compound	space group	method	main component V$_{zz}$ of the EFG tensor at Mo [×10²¹ V/m²]	EFG asymmetry parameter η at the Mo site	modulus of the molybdenum nuclear quadrupole coupling e²Qq/h [MHz]	maximum molybdenum nuclear quadrupole resonance (NQR) frequency [MHz]
Mo$_2$Ga$_4$Al$_3$	C2/m	r2SCAN	5.47	0.48	2.91	0.839